DFT results

compound & symmetry & system & functional & remark & result \\
\hline
SrMg$_2$InZn & I4mm & on the lattice of SrMg2InSn & MS-B86bl & - & electronic density of states near the Fermi level (within about 0.2 eV) 0.622 states/eV per atom \\
Hg$_3$STe$_2$ & Imm2 & - & PET-OMAD-S (machine-learned potential) & - & average volume per atom 31.3 Å³ per atom \\
Li2RbPS4 & I-42m & - & SOGGA & - & CBM effective mass 0.58 m₀ \\
ZnSiN2 & I-42d & +2% biaxial strain in the (110) plane, other dimensions held & r²SCAN & - & energy relative to the unstrained structure 12.94 meV per atom; average in-plane stress (σ$_{xx}$ + σ$_{yy}$)/2 (tensile > 0) 9.714 GPa \\
Pd$_4$Au & C2/m & - & r²SCAN & - & mass per unit volume 13.39 g/cc; mean nearest-neighbour (NN) spacing 2.767 Å; a-axis lattice constant 4.841 Å; lattice parameter b 2.795 Å; lattice parameter c 11.53 Å; conventional unit cell angle β 98.02 degrees \\
ordered Si$_{0.5}$Ge$_{0.5}$ & P3m1 & at 4.5 GPa & DFT-LDA & - & lowest zone-center optical phonon frequency (negative if imaginary) 58.52 cm^-1 \\
Hf$_2$ZrAgN & P4/mmm & - & PET-OMat-S (machine-learned potential) & - & average volume per atom 17.5 Å³ per atom \\
ordered InSe$_{0.25}$S$_{0.75}$ & Cm & +1% biaxial strain in the (100) plane & HSE06+D3(BJ) & - & calculated lowest direct band-gap energy E$_{dir}$ 1.292 eV; energy relative to the unstrained structure 1.547 meV per atom; average in-plane stress (σ$_{xx}$ + σ$_{yy}$)/2 (tensile > 0) 0.929 GPa \\
SrCaMgAsBi & Cmc2$_1$ & - & r²SCAN & doubtful: two programs disagree under PBEsol & directional harmonic mean hole mass ⟨1/m$_h$*⟩⁻¹ 0.340 m₀ \\
monoclinic Ag$_2$CO$_3$ & - & at 8 GPa & r²SCAN & - & bulk modulus 121 GPa \\
Rh$_{10}$NiPt & I4/mmm & - & rVV10 & doubtful: it includes the strain energy of another functional's geometry & formation enthalpy 0.03 eV atom⁻¹ \\
MgS$_2$ & R$\bar{3}$m & - & GGA-PBEsol & doubtful: it relaxed to a cell whose proportions differ from the given one's by over 8% & average volume per atom 20.3 Å³ per atom \\